Simulation summary

Crystal, Space group, Functional, Highest magnetic moment on any atom [Bohr magnetons], Magnetization [T], FM stabilisation energy against the most favourable competing order [meV per magnetic atom]
Cr2VO3(OH)3, Cm, r²SCAN+U+rVV10, 2.42, 0.00, -7